Within transition-state theory on rev-vdW-DF2//r²SCAN+rVV10, bis(ethylcyclopentadienyl)ruthenium adsorbed on a full inhibitor layer of (dimethylamino)trimethylsilane (bound by SiMe3(NMe2) + H* → SiC3H9* + C2H7N; 2.7 per nm²) on amorphous WO3 with 4.1 OH per nm² (a model of tungsten's native oxide) (1.46 nm² cell, gas at 10 Pa) (remark: not checked against measurements; one patch of a glass that a learned potential made; with estimated vibrations) is found to have a log10 of the equilibrium fractional coverage by the intact molecule at 250 °C, ignoring reactions of -9.3.

Within transition-state theory on ωB97M-V//r²SCAN+rVV10, (ethylcyclopentadienyl)(pyrrolyl)ruthenium adsorbed on a full inhibitor layer of acetic acid (bound by AcOH + NH2* → C2H3O2* + NH3; 4.3 per nm²), less one molecule per cell, on amorphous Si₃N₄ film surface with NH₂ and NH site densities of 4.3 and 4.3 nm⁻², respectively (1.16 nm² cell, gas at 10 Pa) (remark: not checked against measurements; one patch of a glass that a learned potential made; the slab has a lower form; with estimated vibrations) is found to have a log10 of the equilibrium fractional coverage by the intact molecule at 250 °C, ignoring reactions of -3.3.

Tetrakis(ethylmethylamido)hafnium adsorbed on a full inhibitor layer of (dimethylamino)trimethylsilane (bound by SiMe3(NMe2) + H* → SiC3H9* + C2H7N; 2.8 per nm²) on amorphous SiO₂ with 4.1×10¹⁴ OH/cm² (1.45 nm² cell, gas at 10 Pa) was studied in transition-state theory on ωB97M-V//r²SCAN+rVV10 (remark: not checked against measurements; one patch of a glass that a learned potential made; the slab has a lower form; with estimated vibrations), where its log10 of the equilibrium fractional coverage by the intact molecule at 250 °C, ignoring reactions equals -8.8.

Within transition-state theory on optB88-vdW//r²SCAN+rVV10, HfI4 adsorbed on a full inhibitor layer of ethanol (bound by EtOH → C2H5O* + ½ H2; 5.7 per nm²) on bare Ru(0001) slab (1.57 nm² cell, gas at 10 Pa) (remark: not checked against measurements; it binds more strongly between the inhibitors; rates may be too high at low temperature; with estimated vibrations) is found to have a log10 of the equilibrium fractional coverage by the intact molecule at 250 °C, ignoring reactions of -8.1.